| compound | system | method | remark | result |
|---|---|---|---|---|
| CHOH on the TMM-covered Ru(0001) surface (2.9 TMM nm⁻²) | 1.02 nm² cell, tmm: trimethylenemethane | rev-vdW-DF2 | this method missed its lab check on clean surfaces; an adsorbed state may be short-lived | formation energy (against CH4(g), H2O(g) and H2(g)) 1.74 eV; change in adsorption energy from the clean surface (positive if weaker) 0.59 eV |
| cyclopentadienyl complex [AlCp(CH<sub>3</sub>CH(CH<sub>2</sub>)CH<sub>3</sub>)2] on the (Al,Ru)-terminated RuAl(110) facet | - | r2SCAN+rVV10//rev-vdW-DF2 | the same calculation in rev-vdW-DF2 missed its lab check; an adsorbate's ring lies on the surface, and has nearly left its metal; the slab's lower magnetic state isn't used | formation energy (against Al(CH3CH(CH2)CH3)2Cp(g)) -3.86 eV; formation energy (against Al(s), CH4(g) and H2(g)) 8.40 eV |
| Al(C2H5)Br adsorbed on Al-terminated D023-ZrAl3(110) | - | r2SCAN+rVV10//rev-vdW-DF2 | the same calculation in rev-vdW-DF2 missed its lab check | formation energy (against Al(s), HBr(g), CH4(g) and H2(g)) -0.92 eV |
| CH3O adsorbed on Mo(110) precovered with 8.0 O per nm² | 1.12 nm² cell | RPBE//rev-vdW-DF2 | the same calculation in rev-vdW-DF2 missed its lab check on clean surfaces | formation energy (against CH4(g), H2O(g) and H2(g)) 0.41 eV; change in adsorption energy from the clean surface (positive if weaker) 0.10 eV |
| cyclo[CCCH<sub>2</sub>CH<sub>2</sub>CCCH<sub>2</sub>CH](ads) on Ir(100) | - | optB88-vdW//rev-vdW-DF2 | the same calculation in rev-vdW-DF2 missed its lab check | formation energy (against CH4(g) and H2(g)) 6.56 eV |
| interstitial F in amorphous InGaZnO4 of low density (4.75 g/cm³) | at a site where it rests at charge -1 as a fluoride ion, with F bonded to In at 2.14 Å, In at 2.22 Å, Fermi level at the conduction band minimum, against ½F2 | DD-PBE0 | a learned potential made the glass; not checked against measurements; one site in one model | formation energy (charge -1) -3.91 eV |
| near-interfacial Si-site C in the Al<sub>2</sub>O<sub>3</sub>/4H-SiC(0001) system | 3.4 Å into the 4H-SiC from interface 1, the Si face, (0001), of 4H-SiC against Al2O3, at a site bonded to 4 C, Fermi level at the VBM of 4H-SiC, against graphite and Si | HISS | one site in one model; not checked against measurements | formation energy (charge +1) 4.29 eV; formation energy (charge 0) 4.29 eV; formation energy (charge -1) 8.32 eV; formation energy (charge -2) 11.96 eV |
| O-vacancy defect near the interface of an amorphous La<sub>2</sub>O<sub>3</sub> film on amorphous SiO<sub>2</sub> | a-La<sub>2</sub>O<sub>3</sub>, 2.4 Å from interface 1, 3-La-bonded site, E<sub>F</sub> at a-La<sub>2</sub>O<sub>3</sub> VBM, chemical potential from the O<sub>2</sub> molecule | HSE | one site in one model; a lower structure may be missing; not checked against measurements | formation energy (charge +2) -1.44 eV |